r²SCAN+rVV10 gives the IrO2/o-Hf0.5Zr0.5O2/IrO2 stack in short circuit ((001)-oriented Pca2_1 film, O-terminated (100) electrodes) (8 cation planes thick, ordered alloy, rutile IrO2 strained to fit the film, abrupt single-domain model, polarization counted from cubic fluorite, with 1 O added for each outermost cation at its top interface, polarized away from the top interface, at the interface that the polarization points away from) (remark: not checked against measurements; the film became distorted at an interface; the film reconstructed here) an areal density of O-O bonds of 3.8 per nm², a shortest length of O-O bonds of 1.44 Å and a mean length of O-O bonds of 1.45 Å.